Calculated properties

[r2SCAN+D3(BJ)-ATM+SOC] Os4YLa (F-43m), Sr_Y, on 1 of 4 sublattice sites: substitution energy = 1.74 eV
[rev-vdW-DF2] CaPd2Ga3 (P6/mmm), Ta substituting for Ca, 1 in 6 (remark: doubtful: it includes the strain energy of another functional's geometry): substitution energy = 2.25 eV